- SiTe2 in P21/c: DFT-HSE06 theoretical band gap 1.60 eV
- ZnGaSiAs3 in Cm, no. 8: DFT-r2SCAN theoretical band gap 0.57 eV
- LuOSe in C2/m, no. 12: DFT-HSE06 theoretical band gap 2.18 eV
- LiHgPS4 in I-4, no. 82: r²SCAN+rVV10 theoretical band gap 2.46 eV